## Ca3Y2Mg4 (No. 164)
r2SCAN results
optical reflectivity R at 450 nm: 48 %
optical reflectivity R at 550 nm: 54 %
optical reflectivity R at 633 nm: 56 %
optical reflectivity R at 650 nm: 56 %

## Ba2SrMg9 (R-3m)
r2SCAN results
remark: metallic, and in good metals electrons carry most of the heat
B/G ratio: 2.01
vl: 4.10 km s⁻¹
S-wave velocity VS: 2.24 km s⁻¹
mean sound velocity vm: 2.50 km s⁻¹
characteristic Debye temperature Θ: 237 K
minimum lattice thermal conductivity κ_min: 0.48 W m⁻¹ K⁻¹